Lu₂Ti₂O₇ (C2/m, #12), calculated at 600 K by DFT-r2SCAN → cutoff frequency for 50% of the phonon heat transport 53 1/cm, cutoff frequency for 90% of the phonon heat transport 344 1/cm
Cs₅Nb₂S₄Br₉ (Immm, #71) by r²SCAN+rVV10 → √⟨u_a²⟩ of Cs at 298 K 0.181 angstrom, b-axis RMS displacement of Cs at 298 K 0.158 angstrom, root mean square atomic displacement (Cs, ∥ c, 298 K) 0.167 angstrom, √⟨u_a²⟩ of Nb at 298 K 0.121 angstrom, b-axis RMS displacement of Nb at 298 K 0.135 angstrom, root mean square atomic displacement (Nb, ∥ c, 298 K) 0.121 angstrom
MgInGaS₄ (I4̄, #82), calculated at 600 K by DFT-r2SCAN → frequency ω at which the normalized cumulative κ_L of 100 nm grains reaches 50% 51 1/cm, frequency ω at which the normalized cumulative κ_L of 100 nm grains reaches 90% 107 1/cm
M-YTaO₄ (C2/c, #15), mobile electrons by HSE06+SOC → maximum power factor per unit relaxation time (PF/τ) at 300 K 15 ×10¹⁰ W/(m K² s), maximum power factor per unit relaxation time (PF/τ) at 600 K 31 ×10¹⁰ W/(m K² s), maximum power factor per unit relaxation time (PF/τ) at 900 K 38 ×10¹⁰ W/(m K² s)
Ir3Sn7 (Im-3m) by DFT-r2SCAN → Ir phonon band center 121 1/cm, Sn phonon band center 133 1/cm
Sr2FeAl3O8 (P21), at 600 K by r²SCAN+U → lattice thermal conductivity along the a axis 1.6 W/m-K, κ_L,b 1.5 W/m-K, lattice thermal conductivity along the c axis 1.6 W/m-K
ZrTi₂Ni₄As₄ (Pm, #6), mobile electrons by HSE06+SOC → Seebeck coefficient at 600 K and a carrier concentration of 1e+18 cm⁻³ 1 μV/K, Seebeck coefficient at 600 K and a carrier concentration of 1e+19 cm⁻³ 0 μV/K, Seebeck coefficient at 600 K and a carrier concentration of 1e+20 cm⁻³ -5 μV/K, Seebeck coefficient at 600 K and a carrier concentration of 1e+21 cm⁻³ -36 μV/K
Ta₂NbO₇F (Cmmm, #65), holes by r²SCAN+SOC → Seebeck coefficient at 900 K and a carrier concentration of 1e+18 cm⁻³ 803 μV/K, Seebeck coefficient at 900 K and a carrier concentration of 1e+19 cm⁻³ 604 μV/K, Seebeck coefficient at 900 K and a carrier concentration of 1e+20 cm⁻³ 406 μV/K, Seebeck coefficient at 900 K and a carrier concentration of 1e+21 cm⁻³ 212 μV/K
BiAs₂S₄ (P1, #1) by DFT-r2SCAN → refractive index n for polarisation along θ = 51° from z, φ = 98° from x 2.883, refractive index n for polarisation along θ = 78° from z, φ = −162° from x 3.092, refractive index n for polarisation along θ = 41° from z, φ = −58° from x 3.278
PdSnF₆ (P3̄1c, #163), calculated at 600 K by DFT-r2SCAN → median phonon mean free path for heat conduction 9.3 nm, median speed of heat-carrying phonons 2.0 km/s, median phonon scattering time for heat-carrying modes 4.2 ps
AgAuGa₂Te₄ (I4̄, #82), calculated at 300 K by r²SCAN+rVV10 → cutoff frequency for 50% of the phonon heat transport 32 1/cm, cutoff frequency for 90% of the phonon heat transport 78 1/cm
CoFeS₂ (Aem2, #39), calculated at 300 K by r²SCAN+rVV10 → 3rd-order/2nd-order force ratio in percent for thermal displacements with classical statistics 20, percent 4-phonon contribution to τ⁻¹ of heat-carrying phonons 15, percentage contribution of tunneling to thermal conductivity 1
Pt2GeO6 (C2/m), at 300 K by r²SCAN+rVV10 → lattice thermal conductivity along the a axis 41 W/m-K, κ_L,b 110 W/m-K, lattice thermal conductivity along the c axis 33 W/m-K
BaGaNbO₅ (C2/c, #15), holes by r²SCAN+SOC → Seebeck coefficient at 900 K and a carrier concentration of 1e+18 cm⁻³ 835 μV/K, Seebeck coefficient at 900 K and a carrier concentration of 1e+19 cm⁻³ 636 μV/K, Seebeck coefficient at 900 K and a carrier concentration of 1e+20 cm⁻³ 438 μV/K, Seebeck coefficient at 900 K and a carrier concentration of 1e+21 cm⁻³ 244 μV/K
GdBi₂O₄Br (P4/mmm, #123), calculated at 600 K by DFT-r2SCAN → cutoff frequency for 50% of the phonon heat transport 55 1/cm, cutoff frequency for 90% of the phonon heat transport 307 1/cm
Ba2Cu2S3 (C2/m) by HSE06+SOC → number density of carriers of each sign without doping at 900 K 1.3e+16 cm⁻³
LiVO₂ (C2/m, #12) by r²SCAN+U → phonon cutoff frequency 677 1/cm, ω_LO,max at Γ 677 1/cm, average phonon frequency ⟨ω⟩ 374 1/cm, first-moment Debye temperature 718 K, largest gap in the phonon spectrum 0 1/cm, ZPE 69.6 meV/atom
anti-K2NiF4-type Ca₄Sb₂O by r²SCAN+rVV10 → vibrational Helmholtz free energy at 50 K 32 meV/atom, vibrational Helmholtz free energy at 100 K 28 meV/atom, vibrational Helmholtz free energy at 200 K 9 meV/atom, vibrational Helmholtz free energy at 298 K -21 meV/atom, vibrational Helmholtz free energy at 600 K -155 meV/atom, vibrational Helmholtz free energy at 1000 K -392 meV/atom
BiSiTe₃ (R3̄, #148) by r²SCAN and r²SCAN+rVV10 → max. polar LO freq. 354 1/cm
Lu₂TiO₅ (Pnma, #62) by DFT-r2SCAN → phonon cutoff frequency 889 1/cm, ω_LO,max at Γ 889 1/cm, average phonon frequency ⟨ω⟩ 353 1/cm, first-moment Debye temperature 677 K, largest gap in the phonon spectrum 40 1/cm, ZPE 65.6 meV/atom
ZrNbO₄F (P222₁, #17) by DFT-r2SCAN (remark: signs depend on the cell's orientation) → electronic part of the linear electro-optic coefficient r63 -0.29 pm/V, electronic part of the linear electro-optic coefficient r52 -0.32 pm/V, electronic part of the linear electro-optic coefficient r41 -0.25 pm/V
rocksalt CaPo by HSE06+SOC → σ/τ at zero doping and T = 600 K 4.9e-05 ×10¹⁸ per Ω m s, σ/τ at zero doping and T = 900 K 0.0045 ×10¹⁸ per Ω m s
SrBiO₃ (R3, #146) by DFT-r2SCAN → constant-volume specific heat capacity at 298 K 0.309 J g⁻¹ K⁻¹
Sr2InGaO5 (Cmc21), at 600 K by DFT-r2SCAN → cutoff frequency for 50% of the phonon heat transport 68 1/cm, cutoff frequency for 90% of the phonon heat transport 198 1/cm